Computed values

DFT-LDA predicts that ordered WSe0.5Te1.5 (space group P-3m1) (P-3m1 site ordering, fraction of unlike pairs = 5%) (remark: doubtful: it includes the strain energy of another functional's geometry) has a formation energy of -0.2 eV/atom.

MACE-MPA-0 (machine-learned potential) predicts that Na2MgCd (space group P63/mmc) has a bulk modulus of 19 GPa.